First-principles data

GGA-PBEsol predicts that Mg5Y in Cmmm (+1.2% shear strain between [001] and [100]) has a D(E) averaged from about 0.2 eV below to about 0.2 eV above EF of 0.603 states/eV per atom, an E(ε) − E(0) of 0.344 meV per atom and a shear stress σs of 0.393 GPa.

OFR2 predicts that NbW2C2 in R-3m has a D(E) averaged from about 0.2 eV below to about 0.2 eV above EF of 0.418 states/eV per atom.

WC gives CuSc₂O in R3m ((0001) plane strained biaxially by +1.5%) a D(E) averaged from about 0.2 eV below to about 0.2 eV above EF of 0.742 states/eV per atom and an avg. Fermi velocity vF of 2.309 10⁵ m/s.

mBEEF gives W2MoGeC4 in P3m1 (+0.5% biaxial strain in the (11-20) plane) a D(E) averaged from about 0.2 eV below to about 0.2 eV above EF of 0.493 states/eV per atom.

HSE12 gives ScPt₂Ga in P4/mmm a D(E) averaged from about 0.2 eV below to about 0.2 eV above EF of 0.243 states/eV per atom, an avg. Fermi velocity vF of 9.283 10⁵ m/s, a G_VRH of 60.48 GPa, a Young's modulus (Voigt–Reuss–Hill average) of 162.2 GPa, a c11 of 222.2 GPa and a c12 of 169.6 GPa.

r²SCAN predicts that YCu₃Si₂ in Cmmm has a D(E) averaged from about 0.2 eV below to about 0.2 eV above EF of 0.278 states/eV per atom, a ħω_p (directional average) of 5.113 eV and a ρ0λ averaged over transport directions of 14.64 10⁻¹⁶ Ω m².

GGA-PBEsol gives Ca₆Mg₂C in Fm3̄m (remark: doubtful) a D(E) averaged from about 0.2 eV below to about 0.2 eV above EF of 0.966 states/eV per atom.

HSE gives RuNiGe in P4/nmm a D(E) averaged from about 0.2 eV below to about 0.2 eV above EF of 0.160 states/eV per atom, a spin polarization near the Fermi level of -46.88 % and a largest local magnetic moment (spin contribution) of 1.339 μ_B.